Computed values

compound	space group	method	remark	magnetic moment per atom [Bohr magnetons per atom]
Pa2CuSn6	Fm-3m	r2SCAN	-	0.0
Nd2CoNiGa2	Pmc2_1	PBE	4f moments left out	0.0